Calculated properties

formula; space group; case; functional; result
SrPd2Al2; I4/mmm; (001) surface; PBEsol; vacuum work function 2.37 eV
KBaBiUO7; Imma; temperature: 900, bands: hse06, doping: 19; Boltzmann transport at a constant relaxation time (r2SCAN's bands fitted to HSE06's, with spin-orbit coupling); "thermopower at 900 K for 10¹⁹ cm⁻³ hole doping within the constant scattering time approximation 542 μV/K; m*_cond (10¹⁹ holes/cm³, 900 K) 3.81 m_0; p-type complexity factor N_v*K* at 900 K and p = 10¹⁹ cm⁻³ 0.5; power factor S²σ at optimal hole doping at 900 K for a relaxation time of 10 fs 15.5 μW/(cm K²); (S²σ)_max for hole doping along the highest-PF axis (CRTA, τ = 10 fs, T = 900 K) 23.3 μW/(cm K²); p-type PF_best/PF_worst at 900 K and the optimal doping for the best axis 3.1"
ScNb5Cu3; P4/nmm; -; r2SCAN; ΔE_f -0.07 eV/atom
Hf2(O2)F6; Cmmm; -; r2SCAN+rVV10; net magnetization 0.00 μB/atom